DFT-r2SCAN run on HfTi2N3 in P4/nmm finished: lattice constant a = 3.079 Å, lattice parameter c = 13.05 Å